Calculated properties

When the radium bismuth oxide Ra<sub>3</sub>Bi<sub>2</sub>O<sub>6</sub> in I4/mmm, No. 139 is calculated with HSE, the computed lowest direct bandgap is 1.85 eV, the computed band gap in the presence of spin-orbit coupling is 1.18 eV and the computed spin-orbit-corrected direct band-gap energy is 1.46 eV.
When KAlS2 in C2/c is calculated with HSE, the computed lowest direct bandgap is 4.59 eV and the computed band gap in the presence of spin-orbit coupling is 4.59 eV.